r2SCAN+rVV10 predicts that the reaction GeH3* → GeH2* + H* (decomposition of an adsorbed fragment; the group's H moves to a surface Si atom that is two bonds from its site, and its Ge atom bonds to a surface Si atom that is bonded to its site) at the two atoms of one dimer (Si-GeH3 and Si-H) on otherwise clean 2×1-reconstructed Si(001) under an in-plane strain of +3.0% (surface supercell of 2.51 nm²) (remark: not checked against measurements; a bare dimer is flat rather than buckled in some state; on this stretched face a flat dimer may be lower; the path was followed in a higher electronic state) has a ΔE_rxn of -0.32 eV.
optB88-vdW//rev-vdW-DF2 gives TiNF₂_ad → TiF₂_ad + N_ad on TiN(100) (mixed N and Ti termination) (remark: the same calculation in rev-vdW-DF2 missed its lab check) an energy barrier for the surface reaction from the adsorbed initial state of 2.84 eV.
ωB97M(2)//PBE0-D3(BJ) predicts that the gas-phase reaction Ge(tBu)4 → GeH(tBu)3 + Me2C=CH2 (remark: not checked against measurements) has an enthalpy of activation at 298 K (one step) of 399.4 kJ mol⁻¹.
rev-vdW-DF2 gives CCC(CH₃)CO* → CCC(CH₂)CO* + H* on Ru(101̄5) (remark: this method missed its lab check) an energy barrier for the surface reaction from the adsorbed initial state of 0.86 eV.
r²SCAN gives the 12 non-hydroxyl O atoms (those within 4 Å of the defect) at interstitial H (charge -1; as a hydroxyl; nearest metals Zn at 2.4 Å, Zn at 2.5 Å, Ga at 2.5 Å, Ga at 2.5 Å and In at 2.8 Å) in amorphous InGaZnO4 (remark: not checked against measurements; a learned potential made the glass; metals trap two of the electrons, and in HSE06 such forms are almost never as stable as charge +1; without the cell's charged background, about 0.2 eV higher per unit of positive charge) a mean initial-state O 1s core-level shift (CLS) in binding energy vs. the same atoms without the defect of -0.06 eV.
scalar-relativistic CCSD(T) gives an isolated Be⁰–Pb⁰ atom pair (lowest-lying state found, measured from the free-atom dissociation limit) (remark: not checked against measurements; lacks spin-orbit coupling, which matters here) a pair potential V(r) at r = 1.4 Å of 11.26 eV, a pair potential V(r) at r = 1.5 Å of 7.477 eV, a pair potential V(r) at r = 1.6 Å of 4.687 eV, a pair potential V(r) at r = 1.8 Å of 1.418 eV and a pair potential V(r) at r = 2 Å of -0.128 eV.
r2SCAN+rVV10 predicts that a rearranged form of bare C54-TiSi2(001), after adsorbing 11.5 H per nm² (cell area 1.57 nm²) (remark: a rebuilt layer, which a real surface needn't reach; from a provisional projection) has a mean back-bond ICOHP before the modification step for surface titanium that takes up 2 added H (only bonds to silicon and titanium that remain intact) of -1.89 eV and an average ICOHP of intact back bonds to Si and Ti after modification, for surface Ti bonded to 2 added H of -1.58 eV.
transition-state theory on optB88-vdW//r2SCAN+rVV10 gives the reaction C8H18O3P* + H2 → OctPO3H2 + H* at a full inhibitor layer of octylphosphonic acid (bound by OctPO3H2 + OH* → PC8H18O3* + H2O; 0.7 per nm²) on methylated a-SiO₂ slab modeling SiOCH, bearing 2.8 Si-CH₃ groups and 1.4 OH groups per nm² (1.45 nm² supercell, gas pressure 10 Pa) (remark: r2SCAN+rVV10 missed its lab check on layers' densities and losses; one patch of a glass that a learned potential made; the slab may have a lower form) a 250 °C desorption rate constant of the gaseous product, as log10(k/s⁻¹) of 10.9.
RPBE-D3//r2SCAN+rVV10 gives Ni(EtCp)2 adsorbed on hydroxylated α-Al2O3(0001), with 15.3 bridging OH per nm² (non-dissociative adsorption, θ = 0.73 nm⁻²) (remark: not checked against measurements) a binding energy to the surface (negative if bound) of -1.05 eV.
ωB97M-V//ωB97X-D3(BJ) gives gaseous OsO3F (name: fluorotrioxoosmium) an oxygen 2p content of the orbital vacated by vertical electron removal of 48 %, an osmium 5d content of the orbital vacated by vertical electron removal of 42 %, a fluorine 2p content of the orbital vacated by vertical electron removal of 6 % and a r_rms of the orbital vacated on vertical ionisation of 1.4 Å.
HSE06//r2SCAN+rVV10 gives the reaction 1/2 H2(g) → H(surface) on initially bare diamond(100), with symmetric dimers (2×1), after adsorbing 4.0 H per nm² (1.01 nm² cell) (remark: r2SCAN+rVV10 missed its lab check on metals; r2SCAN+rVV10's magnetism here may be an artefact) an average reaction energy from zero to this coverage of -2.13 eV and an average reaction energy from 2.0 per nm² to this coverage of -2.12 eV.
unimolecular rate theory on PBE0-D3(BJ) gives gaseous SiCl3OCH(CH3)2 (partial pressure 10 Pa in 100 Pa of N₂) (remark: the same calculation in ωB97M-V missed its lab check on main-group rates) a common logarithm of the total one-step unimolecular decomposition rate constant, in s⁻¹, at 100 °C of -16.8, a common logarithm of the total one-step unimolecular decomposition rate constant, in s⁻¹, at 200 °C of -10.3, a common logarithm of the total one-step unimolecular decomposition rate constant, in s⁻¹, at 300 °C of -6.0, a common logarithm of the total one-step unimolecular decomposition rate constant, in s⁻¹, at 400 °C of -3.0 and a temperature needed for one-step unimolecular decomposition at a total rate of 0.01 s⁻¹ of 445 °C.